Computed values

Compound	Symmetry	Theory	Result
Cu2AgIn	Imm2	r²SCAN	elastic constant C11 116 GPa; elastic constant C12 110 GPa; elastic constant C13 110 GPa; elastic constant C22 162 GPa; elastic constant C23 70.6 GPa; elastic constant C33 157 GPa
SrMg6Sn6	Immm	r²SCAN	electronic density of states at the Fermi level N(E_F) 0.45 per eV per atom
La4Pd2Ga5	P2/m	r²SCAN	E_f -0.7 eV/atom
YPd2Ga3	Cmcm	r²SCAN	width of the hyperbolic frequency range 0.00 eV; mean imaginary part of the interband dielectric function from 800 to 2500 nm 35
Sc4GeSeS2	P2/m	r²SCAN	mean imaginary part of the interband dielectric function from 800 to 2500 nm 9.4
EuCu3Se3	R-3	r²SCAN	NN Cu–Se separation 2.42 Å; NN Eu–Se separation 2.97 Å
RbMgZnBr5	C2/c	r2SCAN+rVV10	electric field gradient V_zz at Rb 3.73 ×10²¹ V/m²; EFG asymmetry parameter η at the Rb site 0.13; absolute value of the nuclear quadrupole coupling constant of rubidium 12.0 MHz; highest Rb NQR frequency 6.04 MHz; electric field gradient V_zz at Mg -1.47 ×10²¹ V/m²; EFG asymmetry parameter η at the Mg site 0.62
Ni2Fe3Nb(PO4)6	R3	r2SCAN+U	P 3p electron count per atom (filled states) 1.0; band center ε_3p − E_VBM of occupied P states -5.20 eV; O 2p electron count per atom (filled states) 5.1; band center ε_2p − E_VBM of occupied O states -3.01 eV
BaSrAuGeSi2	Fmmm	r²SCAN	L* (CIELAB colour) 72; CIE 1976 a* coordinate -2; yellowness (b*) 2; CIE 1976 a,b chroma 3
NiAuSn4	P4/mmm	r²SCAN	elastic constant C11 108 GPa; elastic constant C12 73.7 GPa; elastic constant C13 61.9 GPa; elastic constant C33 121 GPa; elastic constant C44 6.8 GPa; elastic constant C66 29.5 GPa
K2NpZr2S6	C2/m	r2SCAN+rVV10	K 3p electron count per atom (filled states) 6.0; barycentre of the filled part of the K 3p band referenced to the Fermi energy -15.09 eV; Np 6d electron count per atom (filled states) 2.2; Np 5f electron count per atom (filled states) 4.1; barycentre of the filled part of the Np 5f band referenced to the Fermi energy -1.35 eV; Zr 4d electron count per atom (filled states) 2.7
Y2ZrGa9	P4/mmm	r²SCAN	plasma frequency 5.49 eV; rms Fermi velocity ⟨v_F²⟩^(1/2) 8.07 ×10⁵ m/s; λ × ρ_0 14.5 ×10⁻¹⁶ Ω m²; smallest principal plasma frequency 5.32 eV; max. plasma freq. 5.56 eV; best-axis ρλ 14.1 ×10⁻¹⁶ Ω m²
LaPdPtZn	R3m	r²SCAN	Pt 5d electron count per atom (filled states) 9.1; barycentre of the filled part of the Pt 5d band referenced to the Fermi energy -3.19 eV; Zn 3d electron count per atom (filled states) 10; barycentre of the filled part of the Zn 3d band referenced to the Fermi energy -7.28 eV
AsTe2	C2/m	r2SCAN+rVV10	interband contribution to ε_2 at 3 eV 20; interband contribution to ε_2 at 5 eV 3.8
Zr2Ir2Sn	P4/mbm	r²SCAN	average Bader charge of Zr 1.73 e; average Bader charge of Ir -1.66 e; average Bader charge of Sn -0.12 e
Mg8InGa2	C2/m	r²SCAN	volume per atom 21 A^3/atom
YCuAl	P-62m	r²SCAN	optical absorption per unit volume of a small spherical particle in water between 400 and 700 nm 17 μm²/μm³; optical absorption per unit volume of a small spherical particle in water between 700 and 1350 nm 5.6 μm²/μm³
RbTl2TaTe4	I222	HSE	theoretical E_g 0.0 eV
Ba6RhN2Br3	C2/m	r2SCAN+rVV10	average Bader charge of Ba 1.28 e; average Bader charge of Rh -1.52 e; average Bader charge of N -1.85 e; average Bader charge of Br -0.83 e
FeMoSbO6	P4_2nm	r2SCAN+U	volume per atom 11 A^3/atom
MgGaAlO4	Imma	r2SCAN shifted to the HSE06 gap	long-wavelength refractive index 1.75; high-frequency dielectric constant ε_∞ 3.05; refractive index at 589 nm 1.77; birefringence Δn at long wavelengths 0.010; Δn at 589 nm 0.012; ν_d 58
Eu2CdAs2	Cmc2_1	r2SCAN+rVV10	theoretical band gap E_g of the nonmetallic spin channel 1.28 eV
NiPd4In	C2/m	r²SCAN	local magnetic moment on Ni 0.97 μ_B
FrCl4	P21/c	r2SCAN+rVV10	electric field gradient V_zz at Fr 6.99 ×10²¹ V/m²; EFG asymmetry parameter η at the Fr site 0.64